According to r2SCAN, Ca3PdSn3 (C2/m) has a mean Bader basin volume V$_{Bader}$ of Ca of 15.5 Å3, a mean Bader basin volume V$_{Bader}$ of Pd of 27.7 Å3 and a mean Bader basin volume V$_{Bader}$ of Sn of 38.4 Å3.

According to r²SCAN+rVV10, BaZnS$_2$ (Pnma, no. 62) has an electric field gradient (EFG) V$_{zz}$ at barium nuclei of -3.26 ×10²¹ V/m², an EFG asymmetry (Ba) of 0.66, a magnitude of the Ba quadrupole coupling constant of 18.6 MHz, a highest zero-field quadrupole resonance frequency of the Ba nuclei of 9.96 MHz, an electric field gradient (EFG) V$_{zz}$ at zinc nuclei of -6.35 ×10²¹ V/m² and an EFG asymmetry (Zn) of 0.00.

According to r2SCAN, Y5ZrAg4 (P4/mmm) has an Y 4d partial density of states at the Fermi level per eV per Y atom of 0.81, a Zr 4d partial density of states at the Fermi level per eV per Zr atom of 1.14 and an Ag 4d partial density of states at the Fermi level per eV per Ag atom of 0.051.

At the r2SCAN level, Au4Ga3Sn3 (P3m1) shows an Au 5d partial density of states at the Fermi level per eV per Au atom of 0.099, a Ga 4s partial density of states at the Fermi level per eV per Ga atom of 0.13, a Ga 4p partial density of states at the Fermi level per eV per Ga atom of 0.26, a Sn 5s partial density of states at the Fermi level per eV per Sn atom of 0.094 and a Sn 5p partial density of states at the Fermi level per eV per Sn atom of 0.37.

According to r2SCAN, Ca$_3$Cd$_3$PdO$_8$ (R$\bar{3}$m, no. 166) has a m$_e$* of 0.98 mₑ.

At the r2SCAN level, Sr$_2$YPd$_4$Sn$_3$ (P$\bar{4}$m2, no. 115) shows an imaginary part of the interband dielectric function at 0.5 eV of 59, an imaginary part of the interband dielectric function at 0.75 eV of 45, an imaginary part of the interband dielectric function at 1 eV of 31, an imaginary part of the interband dielectric function at 1.25 eV of 23, an imaginary part of the interband dielectric function at 1.5 eV of 21 and an imaginary part of the interband dielectric function at 2 eV of 9.5.

At the r2SCAN level, ordered InSn$_{0.5}$Si$_{0.5}$P$_2$ (Fmm2, no. 42) shows a mean net atomic charge of In from Bader analysis of 0.96 e, a mean net atomic charge of Sn from Bader analysis of 0.76 e, a mean net atomic charge of Si from Bader analysis of 2.04 e and a mean net atomic charge of P from Bader analysis of -1.18 e.

According to r2SCAN, LaPd$_2$Si$_3$ (I4/mmm, no. 139) has a La 5d partial density of states at the Fermi level per eV per La atom of 0.76, a La 4f partial density of states at the Fermi level per eV per La atom of 0.097, a Pd 4d partial density of states at the Fermi level per eV per Pd atom of 0.27 and a Si 3p partial density of states at the Fermi level per eV per Si atom of 0.38.

At the r²SCAN+rVV10 level, AgNb$_4$S$_8$ (R3m, no. 160) shows an average volume per atom of 19.1 Å3/atom.

At the HSE06 level, Ca$_2$LaMoO$_6$ (P2$_1$/c, no. 14) shows a largest sphere-integrated Mo moment magnitude of 0.52 μB.

According to r2SCAN, LaNi$_4$Al (P$\bar{6}$m2, no. 187) has a ρλ product along the least favorable axis of 22.1 ×10⁻¹⁶ Ω m².

According to r2SCAN, Sr$_2$ZnSn$_3$ (Cm, no. 8) has a mean net atomic charge of Sr from Bader analysis of 1.38 e, a mean net atomic charge of Zn from Bader analysis of -0.33 e and a mean net atomic charge of Sn from Bader analysis of -0.81 e.

According to r²SCAN+U+rVV10 shifted to the HSE06 gap, K$_3$Na$_8$Fe(NO$_3$)$_2$(SO$_4$)$_6$·6H$_2$O (R$\bar{3}$, no. 148) has a direct optical absorption onset E$_{onset}$ at 1 μm⁻¹ of 4.08 eV, a calculated optical absorption onset relative to E$_g$ of 0.31 eV, a direct optical absorption onset E$_{onset}$ at 10 μm⁻¹ of 4.20 eV, a direct optical absorption coefficient α at λ = 589 nm of 0.00 per μm and an ideal solar cell efficiency for a 0.5 μm thick absorber with direct absorption only of 0.0 %.

At the r²SCAN+U level, Bi$_2$CuPdO$_6$ (P2$_1$/c, no. 14) shows a 4d orbital population per Pd atom (occupied states) of 7.9, a normalized first moment of the occupied Pd 4d projected density of states about the VBM of -3.96 eV, a 2p orbital population per O atom (occupied states) of 5.0 and a normalized first moment of the occupied O 2p projected density of states about the VBM of -3.23 eV.

According to r²SCAN+rVV10 shifted to the HSE06 gap, P$_4$O$_7$S (P$\bar{1}$, no. 2) has a long-wavelength index of refraction of 1.77, a high-frequency relative permittivity of 3.14, an optical constant n at 589 nm of 1.80, a birefringence Δn at long wavelengths of 0.184, a birefringence at 589 nm of 0.205 and an Abbe coefficient of 35.

According to r2SCAN, SrRuO$_4$Cl (P$\bar{1}$, no. 2) has a m$_h$* (17° from b) of 5.0 mₑ, a hole effective mass at 22° from [1$\bar{1}$1] of 8.6 mₑ and an effective hole mass along a direction tilted 10° from the normal to the b–c plane of 28 mₑ.

According to r²SCAN+rVV10 shifted to the HSE06 gap, RbTlB2Cl8 (P-3) has a long-wavelength index of refraction of 1.72, a high-frequency relative permittivity of 2.96, an optical constant n at 589 nm of 1.74, a birefringence Δn at long wavelengths of 0.008, a birefringence at 589 nm of 0.009 and an Abbe coefficient of 42.

At the r²SCAN+rVV10 shifted to the HSE06 gap level, C$_8$H$_{18}$Cl$_4$N$_2$O$_4$Pt (P2$_1$/c, no. 14) shows a direct optical absorption onset E$_{onset}$ at 1 μm⁻¹ of 3.82 eV, a calculated optical absorption onset relative to E$_g$ of 0.09 eV, a direct optical absorption onset E$_{onset}$ at 10 μm⁻¹ of 5.59 eV, a direct optical absorption coefficient α at λ = 589 nm of 0.00 per μm and an ideal solar cell efficiency for a 0.5 μm thick absorber with direct absorption only of 0.2 %.

According to r2SCAN, Sm$_3$CuSiS$_7$ (P6$_3$, no. 173) has a bulk modulus B of 74 GPa.

According to r2SCAN, Ba5In2Ge (I4/mcm) has a mean net atomic charge of Ba from Bader analysis of 1.02 e, a mean net atomic charge of In from Bader analysis of -1.44 e and a mean net atomic charge of Ge from Bader analysis of -2.24 e.

According to r²SCAN+rVV10, C$_{22}$H$_{26}$F$_4$I$_2$N$_4$O$_2$ (P$\bar{1}$, no. 2) has a NN H–N separation of 1.02 Å, a NN C–H separation of 1.08 Å, a NN C–O separation of 1.24 Å, a NN C–N separation of 1.33 Å, a NN C–F separation of 1.34 Å and a smallest carbon–carbon separation d$_{min}$ of 1.38 Å.

At the r2SCAN level, Hf3FeIr2 (Cmmm) shows a size of the spin moment per iron atom with spin-orbit interaction included of 1.83 μB and a net spin moment with SOC of 1.60 μB per formula unit.

According to r2SCAN, Sc$_4$AgP (F$\bar{4}$3m, no. 216) has a Drude plasma energy ħΩ_p of 1.17 eV, a √⟨v_F²⟩ of 1.18 ×10⁵ m/s, a figure of merit ρ$_{0λ}$ of 47.5 ×10⁻¹⁶ Ω m² and a current spin polarization of -6 %.

According to r²SCAN+rVV10, Ag$_2$BiAsTe$_4$ (P2/m, no. 10) has a formation enthalpy of -0.07 eV atom⁻¹.